DFT results

optB88-vdW//rev-vdW-DF2 predicts that the reaction CH3C(N)NC(CH2)CH2* → CH2C(CH2)N* + CH3CN* on Cu(111) (remark: not checked against measurements) has a reaction energy with each species adsorbed separately of 1.04 eV.
rev-vdW-DF2 predicts that the reaction Ru(dmbd)(CO)3* → Ru(CH3C(CH)C(CH2)CH3)(CO)3* + H* on Ru(10-15) (dmbd: 2,3-dimethylbutadiene) (remark: this method puts whole depositions too far uphill) has a reaction energy with each species adsorbed separately of -1.45 eV.
r2SCAN+rVV10 predicts that the perovskite phase of BaTiO3 (P4mm film, (001) orientation, epitaxially clamped to SrVO3) (remark: not checked against measurements) has a strain energy referenced to the fully relaxed, stress-free cell of 180.2 meV per formula unit, an average in-plane stress (tensile positive) of -10.6 GPa and an in-plane biaxial strain (tensile positive) of -4.68 %.
PBE0-D3(BJ)//ωB97X-D3(BJ) predicts that the formation of RhH(NH2)Cl(CO) from RhCl(CO) and NH3 by gas-phase oxidative addition (remark: the same calculation in ωB97M-V missed its lab check on activation energies) has a ΔH‡(298 K) relative to separated reactants on the singlet surface of 26.0 kJ mol⁻¹.
r2SCAN predicts that an O atom (bonded to 2 In, 1 Ga and 1 Zn; 3.84 Å from the defect) at an O vacancy holding one H (charge -1; as H on metal; the missing O was bonded to 3 Ga; nearest metals Ga at 1.6 Å, Ga at 1.8 Å, Ga at 2.1 Å, Ga at 3.4 Å and Ga at 3.6 Å) in amorphous In-Ga-Zn oxide (In:Ga:Zn = 1:3:2) (remark: such values missed their lab check; a learned potential made the glass; metals trap two of the electrons, and in HSE06 such forms are almost never as stable as charge +1) has a ¹⁷O quadrupolar coupling constant C_Q of -2.50 MHz and an asymmetry parameter of the nuclear quadrupole interaction of 0.38.
r2SCAN + Landauer transport predicts that Cl at the Σ11 [1-10] symmetric tilt grain boundary with (113) boundary plane in fcc Ir (substitutional (Ir replaced), solute loading 1.17 atoms per nm²) (remark: this method missed its lab check on pure metals' clean boundaries; may not be converged) has a segregation-induced change in GB specific resistance of 0.065 fΩ m², a RA of 0.349 fΩ m², an average reflection probability R of 41.6 % and a Landauer conductance per unit cross-sectional area of 1.190 ×10¹⁵ S/m².
r2SCAN+rVV10 predicts that dimerized Si0.5Ge0.5(100) (2×1) with one H at each end of every dimer, after O adsorption at an areal density of 13.1 atoms per nm² (1.23 nm² surface cell) (remark: a rebuilt layer, which a real surface needn't reach; one random arrangement of the alloy) has a mean net Bader charge on added O coordinated to 2 Si and lying more than 0.6 Å below at least one of them of -1.69 e and a mean oxygen–silicon bond length for added oxygen that is 2-fold coordinated by silicon and sits over 0.6 Å below at least one of those atoms of 1.632 Å.
DD-PBE0 on HSE06 geometries gives Ge on Si's site next to interstitial O in α-quartz SiO2 (space group P3221) (charge +1, spin 1/2, about C1 symmetry, nucleus: Si with 4 O at 1.57 to 1.76 Å, 2.47 Å from the atom with the most spin) a net unpaired spin inside the atomic Voronoi polyhedron of -0.003 electrons.
HSE06 ΔSCF on r2SCAN geometries predicts that a sulfur atom occupying a nitrogen lattice site neighboring an aluminum vacancy in 2H-aluminum nitride (charge -2, atom: S with 3 Al at 2.20 to 2.23 Å, part of the defect) (remark: such values missed their lab check, which had only other elements) has a S 2p core-level binding energy shift relative to substitutional S on the N site in charge state +1 of -2.22 eV.
transition-state theory on HSE06-D3(BJ)//r2SCAN+rVV10 gives the reaction O-H* + HfCp2Me2 → O-Hf(C5H5)Me2* + CpH (HfCp2Me2 = bis(cyclopentadienyl)dimethylhafnium) at a full inhibitor layer of aniline (bound by aniline + OH* → C6H6N* + H2O; 4.2 per nm²), less one molecule per cell, on OH-terminated amorphous HfO2 (6.7 OH nm⁻²) (A = 1.19 nm², P = 10 Pa) (remark: not checked against measurements; a surface atom is drawn up, over an unknown barrier; an unconfirmed saddle; one patch of a glass that a learned potential made; with estimated vibrations) a common logarithm of the forward reaction rate coefficient (per second, from the adsorbed state) at 250 °C of -15.7.
DD-r2SCAN predicts that Pt on Si's site in diamond cubic Si (space group Fd-3m) (net spin 0 μB at charge +2 and 1 μB at charge +1) has a ΔQ (+2/+1) of 2.03 amu^½ Å and a max. atomic displacement, +2/+1 of 0.11 Å.
ωB97M-V//ωB97X-D3(BJ) gives the gas-phase dissociative ionization e⁻ + RhMe3 → RhMe2⁺ + CH3 + 2 e⁻ (remark: not checked against measurements; a ground state's spin is unsure) a 0 K thermochemical threshold energy of 10.40 eV.
rev-vdW-DF2//r2SCAN+rVV10 predicts that the reaction O-H* + WCl5 → O-WCl4* + HCl on OH-terminated amorphous Al2O3 (7.2 OH nm⁻²) (1.11 nm² supercell) (remark: r2SCAN+rVV10 missed its lab check on barriers; a lower path may exist; includes a surface proton's move; one patch of a glass that a learned potential made; the adsorbed molecule has a nearly broken bond; the slab has a lower form) has an E_a from the adsorbed state of 0.75 eV.
r2SCAN predicts that an O atom (bonded to 1 In and 3 Zn; to 1 In and 2 Zn without the defect; 2.49 Å from the defect) at interstitial H (charge +1; as a hydroxyl; nearest metals Ga at 2.5 Å, In at 2.7 Å, Zn at 3.0 Å, In at 3.2 Å and Ga at 3.6 Å) in InGaZnO4 (amorphous, quench rate = 270 K/ps) (remark: not checked against measurements; a learned potential made the glass; without the cell's charged background, about 0.2 eV higher per unit of positive charge; with the core hole its sign may differ) has an initial-state ΔBE(O 1s) vs. the O mean in the defect-free film of 0.01 eV and an O 1s binding energy shift in the initial-state approximation, relative to the same atom without the defect of -0.01 eV.
RPBE ΔSCF on r2SCAN+rVV10 geometries predicts that a surface Si atom (bonded to 2 Si and 3 Ti, and to N of the adsorbate; 0.1 Å below the adsorbate-free surface's top heavy atom; one of 2 alike) beside adsorbed atomic N on bare, unpassivated (001) surface of the C54 polymorph of TiSi2 (surface coverage 0.64 nm⁻²) (remark: its lab check passed, but had no case like this; the thin slab distorts; the surface is metastable, as it has a lower form) has a Si 2p3/2 binding energy (referenced to the Fermi level, calibrated to one measured line) of 99.59 eV and an E_B(Si 2p3/2) − E_B(substrate Si 2p3/2) of 0.51 eV.
PBEsol on HSE06 geometries gives a tungsten interstitial in 4H-silicon carbide (space group P63mc) (4H polytype, charge +1, spin 1/2, about C3v symmetry, nucleus: W with 6 C at 2.19 to 2.31 Å and 6 Si at 2.21 to 2.55 Å, part of the defect and with the most spin) a net unpaired spin inside the atomic Voronoi polyhedron of 0.450 electrons.
r2SCAN predicts that ditungsten nitride (space group I41/amd) (remark: not checked against measurements; the lattice has imaginary phonons at 295 K in one or more functionals) has a ballistic conductance per unit area across the (001) plane of 0.731 ×10¹⁵ S/m², a ballistic conductance per unit area across the (100) plane of 0.882 ×10¹⁵ S/m², a ballistic conductance per unit area across the (110) plane of 0.877 ×10¹⁵ S/m², a ballistic conductance per unit area across the (101) plane of 0.873 ×10¹⁵ S/m², a ballistic conductance per unit area across the (111) plane of 0.876 ×10¹⁵ S/m² and an average Sharvin conductance per unit area over all plane orientations of 0.853 ×10¹⁵ S/m².
r2SCAN gives one hydrogen atom introduced into the amorphous Ru50Ta50 structure (mean over cells, at the highest saddle of the easiest endless path) (remark: a learned potential made the glass) a distance from H to the nearest host atom of 1.79 Å and a coordination number of H of 3.
RPBE at r2SCAN's lattice gives P on Si's site in HfSiO4 (space group I41/amd) (charge -1, Cs symmetry, atom: the defect's P, with 3 O and 1 Si as neighbours) an Einstein wavenumber ν̃_E in the stiffest direction with the remaining atoms held fixed of 711 cm-1.
HSE06+rVV10 on r2SCAN+rVV10 geometries predicts that one Re atom on free-standing nanoporous graphene with a F-terminated one-ring pore (6 C atoms removed, 6 rim atoms each bonded to one F) (remark: not checked against measurements; a trap on the path costs more to leave) has a barrier to cross the sheet from its landing position of 1.46 eV.
ωB97M-V//ωB97X-D3(BJ) predicts that the gas-phase dissociative electron attachment e⁻ + TeMe(NCO) → Te(NCO) + CH3⁻ (remark: not checked against measurements) has a 0 K thermochemical threshold energy of 2.16 eV.
r2SCAN+rVV10 gives the reaction Si-N + HCl → Si-Cl + H-N of one molecule with one Si-N bond in non-crystalline SiOCN with 11 atom % H (represented by Si40O40N18C10H14) (one representative scissile bond of 1.72 Å making angles of 122° and 127° at N, first shells: 2 O and 2 N around the attacked Si, 3 Si around the leaving N) (remark: the glass is a bond-switching model) a zero-point energy correction to the pre-reaction complex energy (relative to the free gas and the empty glass) of 0.07 eV.
r2SCAN+rVV10 with HSE06 band edges predicts that a scandium atom occupying a boron lattice site in hexagonal boron nitride (remark: less sure for a partly filled d or f shell; may be too deep; the host's gap may be too narrow) has an acceptor level (0/−) above E_v of 4.97 eV and an acceptor level (0/−) below E_c of 0.55 eV.
r2SCAN + SOC + Boltzmann transport with a constant relaxation time predicts that LuNiPb (space group P-62m) (r2SCAN-relaxed structure) (remark: the same calculation in r2SCAN missed its lab check on Hall coefficients for a constant mean free path; so anisotropic that a polycrystal's value can lie far from the mean) has a low-field Hall coefficient R_0 for H ∥ a at T = 295 K of -0.645 ×10⁻¹⁰ m³/C, a 295 K low-field ordinary Hall coefficient (B along c, electrons negative, holes positive) of 30.6 ×10⁻¹⁰ m³/C and a directionally averaged low-field Hall coefficient R_0 at T = 295 K of 9.76 ×10⁻¹⁰ m³/C.